Simulation summary

c-zirconium(IV) nitride in I4̄3d, N-site C (C(N)), host decomposition products as atomic reservoirs
functional: r2SCAN with HSE06 band edges
formation energy with Fermi level at valence band top (charge +1): 3.28 eV
formation energy with Fermi level at valence band top (charge 0): 4.76 eV
formation energy with Fermi level at valence band top (charge -1): 4.78 eV

Al1 O1 Ti3 in Cmcm, (010) facet, Ti termination above 2 O
functional: DFT (r2SCAN)
work function: 3.09 eV

ZrCuSn in Pnma, neutral Sn vacancy, Sn-rich
functional: DFT (r2SCAN)
remark: ends as Cu on Sn's site beside a vacancy of Cu
unrelaxed formation energy: 3.62 eV
change of net moment: 0.0 μB

cubic Y2O3 in Ia-3, F on O's site next to a vacancy of O
functional: PBE0
remark: F_O–v_O(-1) has rearranged away from the named sites
transition level above valence band (0/-1): 5.54 eV
transition level above valence band (-1/-2): 5.87 eV

CsLiCN2 in P2/c, Si on N's site
functional: r2SCAN with HSE06 band edges
remark: further charges may be stable
unpaired electrons (charge +3): 0.00
unpaired electrons (charge +2): 1
unpaired electrons (charge +1): 0.00
unpaired electrons (charge 0): 1
unpaired electrons (charge -1): 0.00

Cd7ZnTe8 in F-43m, (210) surface, ending in half a plane of Cd over Te, from the bulk band edges
functional: hybrid DFT (HSE06)
ionization energy: 5.82 eV

Ag2 Al1 B1 S4 in I4̄, S-site F (F(S)), in the growth regime where the defect forms most readily
functional: r2SCAN with HSE06 band edges
formation energy with Fermi level at valence band top (charge +1): 0.17 eV
formation energy with Fermi level at valence band top (charge -1): 4.59 eV
formation energy with Fermi level at valence band top (charge -2): 7.78 eV
formation energy with Fermi level at valence band top (charge -3): 10.90 eV

zinc-blende aluminum arsenide, Li interstitial migration, q=+1
functional: CCSD(T) embedded in RPA+
migration barrier (in all three dimensions): 0.71 eV

Ag1 Ga1 Ge1 O4 in I4̄, (100) facet, O termination above O and AgGaGe, from the bulk band edges
functional: DFT (r2SCAN)
electron affinity: 6.05 eV

ordered La₃PTe₁.₅S₀.₅ in C2/m, (001) facet, half a plane of S termination above La
functional: r2SCAN+rVV10
work function: 3.29 eV

Ga3 Ru1 in P4₂/mnm, H interstitial (Hᵢ), in the growth regime where the defect forms most readily
functional: r2SCAN with HSE06 band edges
formation energy with Fermi level at valence band top (charge +1): 0.68 eV
formation energy with Fermi level at valence band top (charge -1): 1.95 eV

C₂H₈Br₃CuNO in P1̄, (011) facet, 2 H termination above 2 H and C, from the bulk band edges
functional: hybrid DFT (HSE06)
electron affinity: 4.17 eV

Gd5 La3 O12 in I2₁2₁2₁, (101) facet, LaO₂ termination above Gd₂O₂, from the bulk band edges
functional: hybrid DFT (HSE06)
electron affinity: 0.09 eV

Mg4TeSe3 in R3m, Se vacancy, site 3a at 0 0 0.55
functional: hybrid DFT (HSE06)
remark: further charges may be stable
transition level above valence band (+2/0): 1.18 eV
transition level below conduction band (+2/0): 1.27 eV

Rb2 S4 Sr1 Th1 in P2/m, antisite Rb on the Sr sublattice (Rb(Sr)), in the growth regime where the defect forms most readily
functional: r2SCAN+rVV10 with HSE06 band edges
remark: further charges may be stable
formation energy with Fermi level in mid gap: 0.60 eV

La2 O4 Zn1 in C2/m, (010) facet, La2 O4 Zn1 termination above La2 O4 Zn1
functional: DFT (r2SCAN)
surface energy: 0.76 J/m2